formula  system  functional  remark  result
Si•(O₂Si) dangling bond near the Si(001)/SiO₂ boundary in interface model 2  0.9 Å into the amorphous SiO2 from interface 1, total charge 0, reaction: Si• + H2 → Si-H + H  LC-ωPBE  one path at one site in one model; an end point may not be fully relaxed; the same calculation in HSE06 missed its lab check  barrier for the forward reaction 0.80 eV; back-reaction barrier, Eb,rev 0.11 eV; reaction energy ΔEr (EFS − EIS) 0.68 eV
amorphous In-Ga-Zn oxide (In:Ga:Zn = 2:3:1)  O atom (bonded to 1 In and 2 Ga; 2.77 Å from the defect) at an O vacancy holding one H (charge -1; as H on metal; the missing O was bonded to 2 In and 1 Ga; nearest metals Ga at 1.8 Å, In at 2.2 Å, In at 2.2 Å, Ga at 3.4 Å and In at 3.5 Å)  r2SCAN meta-GGA  not checked against measurements; a learned potential made the glass; it may ionize in a larger cell; metals trap two of the electrons, and in HSE06 such forms are almost never as stable as charge +1; includes a lasting rearrangement of the glass; without the cell's charged background, about 0.2 eV higher per unit of positive charge; with the core hole its sign may differ  initial-state chemical shift of the O 1s binding energy from its mean in the defect-free film -0.20 eV; initial-state oxygen 1s core-electron binding energy minus that of the same atom without the defect 0.17 eV
decomposition of surface-bound AlH₂Cl to surface-bound AlHCl and hydrogen adatom on Mo(110)  -  rev-vdW-DF2  -  TS Al···H distance (bond cleavage) 1.90 angstrom; rigid-slab imaginary frequency at the first-order saddle point, given as a positive number 97 cm^-1; q_ads(TS), net Bader charge -0.29 e; ZPE(TS) − ZPE(reactant state) -0.03 eV
Si(100)-(2×1):H with H–Si–Si–H dimers  C atom (in C9H24HfN3; bonded to 3 H and N; one of 3 alike) of the adsorbed product of the step Si-H* + Hf(NEtMe)4 → Si-Hf(NEtMe)3* + HNEtMe, surface coverage 0.85 nm⁻²  HSE06 ΔSCF on r2SCAN+rVV10 geometries  not checked against measurements; the product may have lower forms  C 1s CLS (reference: C bound to 3 H and 1 N in gas-phase TEMAHf) -0.39 eV
oxygen vacancy near the a-SiO₂/a-InGaZnO₄ interface  within a-SiO₂, 5.6 Å beyond interface 2, first shell of 2 Si  HSE06 hybrid DFT  one site in one model  net spin polarization N↑ − N↓ in charge state 0 0.00 μ_B; minimum Si–Si distance across the vacancy (q = 0) 2.35 angstrom
the reaction SiHN(C(CH3)(NCH3))(CH3)* → SiN(C(CH3)(NCH3))(CH3)* + H* on Ru(10-11)  -  harmonic transition-state theory on r2SCAN+rVV10//rev-vdW-DF2  the same calculation in rev-vdW-DF2 missed its lab check on barriers; no saddle, as the path falls straight to the products  log10 kf(200 °C) in s⁻¹ 9.9; log10 kf(300 °C) in s⁻¹ 10.4; log10 kf(400 °C) in s⁻¹ 10.9; 300 °C reverse rate constant per site at unit coverages, log10(k/s⁻¹) 5.0
ZrO₂ with the monoclinic P21/c structure and dual cation substitution by Al (6.25%) and Ta (6.25%)  in-plane cell vectors of the polar phase's (001) plane scaled by 0% biaxial strain, own orientation of lowest energy, one special quasi-random Zr₂₈Al₂Ta₂O₆₄ cell  r2SCAN+rVV10  -  effective coordination number of Al 5.3; mean bond length of aluminum atoms 1.949 angstrom; effective coordination number of Zr 6.6; mean bond length of zirconium atoms 2.138 angstrom; effective coordination number of Ta 6.6; mean bond length of tantalum atoms 2.042 angstrom
OH-functionalized amorphous SiO₂ at 4.1 OH/nm²  etch step (*O)2Si(OH)2 + H2O(g) → (*O)Si(OH)3 + *OH (H2O breaking the Si-O back bond; once the site has reacted with 1 H2O), at the silicon atom originally bound to oxygen at 1.62, 1.63, 1.63 and 1.64 Å, with the 1.63 Å bond being cleaved, 1.45 nm² slab model  RPBE//r2SCAN+rVV10  r2SCAN+rVV10 missed its lab check on barriers; a higher saddle may lie on the way; one patch of a glass that a learned potential made; one site of one small amorphous model; the surface is metastable, as it has a lower form  activation energy Ea with respect to the adsorbed reactant state 1.72 eV; transition-state energy relative to the separated reactants 1.36 eV; back-reaction barrier 1.64 eV
a-InGaZnO₄ obtained at a quenching rate of 270 K ps⁻¹  O atom (bonded to 3 In and 1 Ga; to 2 In and 1 Ga without the defect; 3.63 Å from the defect) at an O vacancy holding one H (charge -1; as H on metal; the missing O was bonded to 2 In and 1 Ga; nearest metals Zn at 1.5 Å, In at 1.9 Å, Zn at 2.1 Å, Zn at 2.6 Å and Ga at 3.0 Å)  HSE06 on r2SCAN geometries  such values missed their lab check; a learned potential made the glass; metals trap two of the electrons, and in HSE06 such forms are almost never as stable as charge +1; includes a lasting rearrangement of the glass  C_Q (e²qQ/h) of ¹⁷O 4.43 MHz
the gas-phase reaction Li(guan) → Li + guan  guan: N,N'-diisopropyl-2-dimethylamidoguanidinato  a collision-limit estimate on r2SCAN-D4//PBE0-D3(BJ)  not checked against measurements  common logarithm of an upper bound on the high-pressure-limit rate constant in s⁻¹ at 200 °C -20.4; common logarithm of an upper bound on the high-pressure-limit rate constant in s⁻¹ at 300 °C -13.9; common logarithm of an upper bound on the high-pressure-limit rate constant in s⁻¹ at 400 °C -9.3
m-HfO₂  C atom occupying an O lattice site, threefold-coordinated O site, charge state +4, C relaxed off-site into an interstitial–vacancy-like configuration  HSE06 hybrid DFT  -  shortest C–O distance among the neighbors of C and of its initial site 1.30 angstrom; C–O stretching force constant for the nearest O among the neighbors of C and of its initial site 36.4 eV/Å²; distance r(C–O) to the 2nd nearest of the O atoms adjacent to C or to its site before relaxation 1.31 angstrom; k_stretch(C–O) for the 2nd nearest O neighbouring C or its starting site 34.2 eV/Å²; interatomic distance from C to its 3rd nearest O among the neighbours of C and of its original site 2.38 angstrom; k_stretch(C–O) for the 3rd closest O to C among those adjacent to it or to its initial site 0.0 eV/Å²
bimolecular gas-phase insertion step SiF₂ + Zn(CH₃)₂ → Zn(SiF₂CH₃)(CH₃)  -  ωB97X-D3(BJ)  -  ΔrS(298 K, 1 bar) -146.9 J/(mol K); zero-point energy correction to the reaction enthalpy 9.7 kJ mol⁻¹